DFT-r2SCAN run on RhAuAl2(100) in #67 finished: surface energy γ = 1.59 J m-2
DFT-r2SCAN run on Ag6Ga7O14(11-20) in #148 finished: surface energy γ = 1.07 J m-2
r2SCAN+rVV10 run on LiSr4AgAs2Te2 in Pmmn finished: magnetization M = 0.00 μB/atom
DFT-r2SCAN run on PrAl3C3 in #187 (remark: 4f moments left out) finished: magnetization M = 0.00 μB/atom
DFT-r2SCAN run on Ti4N5(20-1) in #2 finished: workfunction = 3.99 eV
DFT-HSE06 run on NaAgMgZnGa2S6 in C2 finished: magnetization M = 0.00 μB/atom
DFT-HSE06 run on SrCa2SnTe4 in #139 finished: theoretical direct band gap = 1.29 eV, theoretical band gap in the presence of spin-orbit coupling = 1.08 eV
DFT-r2SCAN run on Mg9PdSi10P20 in #1 finished: shear modulus of elasticity = 34 GPa, Young's modulus = 87 GPa
r2SCAN+rVV10 run on Mo3As4 in P63/m finished: shear modulus of elasticity = 41 GPa, Young's modulus = 108 GPa
DFT-r2SCAN run on rubidium metatitanate in #15 finished: magnetization M = 0.00 μB/atom
r2SCAN+rVV10 run on KMg2Al2SbTe4 in C2 finished: compression modulus = 31 GPa
r2SCAN+rVV10 run on Cs4ZnSe4 in #18 finished: volume = 41.5 Å^3/atom